1. As$_{2}$GaIn (P3m1), neutral As-site vacancy (V$_{As}$) (site 3 of 6), relative to the pure elements, supercell of 48 atoms: revPBE+D3(BJ) (remark: doubtful: it includes the strain energy of another functional's geometry) defect formation energy 2.63 eV
2. K2SnO3 (Pnma), neutral K vacancy, 24-atom cell, from the pure elements: DFT-r2SCAN (remark: doubtful: it includes the strain energy of another functional's geometry) defect formation energy 4.29 eV